Q: What does r2SCAN meta-GGA give for interstitial chlorine diffusion in wurtzite aluminium nitride (P6₃mc) (path: the lowest for long-range travel, charge +1) (remark: a rival form or path lies close; it may have changed its form; not checked against measurements)?
A: The diffusion barrier at +2% equibiaxial strain in the (001) plane is 1.269 eV.